Simulation summary

r2SCAN+rVV10//rev-vdW-DF2 gives the surface step SiH4* + F* → SiH3* + HF* on an Ru(0001) slab carrying 11.8 preadsorbed F atoms per nm² (A = 1.02 nm²) (remark: the same calculation in rev-vdW-DF2 missed its lab check on clean surfaces' barriers; the barrier may be too high, as the path starts above the reactants' lowest state; only an estimate, as no saddle converged) an E_act vs. separately adsorbed reactants of 1.51 eV.